{"formula": "Si", "case": "complex formed by Au on a lattice site and Ga on a lattice site (Au_Si–Ga_Si), total spin moment of 2 μB in the 0 charge state and 1 μB in the -1 charge state", "xc": "DD-r2SCAN", "remark": "the spin is unsure", "generalized coordinate change ΔQ, charge states 0/-1 [amu^½ Å]": 2.30, "largest atomic displacement between the 0 and -1 charge states [angstrom]": 0.12}
{"formula": "ordered Hf0.5Zr0.5O2", "sg": "Pc, #7", "case": "complex formed by a substitutional Al impurity at the Hf site and a substitutional W impurity at the Hf site (Al_Hf–W_Hf), polar orthorhombic, layer-by-layer Hf/Zr ordering on (001), defect charge +1", "xc": "r2SCAN", "Bader charge of one O atom 1.0 Å from the defect center [e]": -1.36, "Bader charge of one O atom 1.6 Å from the defect center [e]": -1.15, "partial charge q from Bader analysis of one O atom 2.4 Å away from the defect center, the lower in signed value of 2 types there [e]": -1.41, "Bader charge of one O atom 2.4 Å from the defect center (higher value of the 2 types at that distance) [e]": -1.25, "Bader charge of one O atom 2.7 Å from the defect center [e]": -1.43, "Bader charge of one O atom 2.8 Å from the defect center [e]": -1.37}